Sc10FeRu (space group P-1, no. 2) | HSE06 | volume per atom 22.1 Å³ per atom